Computed values

Q: What does SOGGA give for Sc6Co2Ru3 (Immm)?
A: The formation energy is -0.3 eV/atom.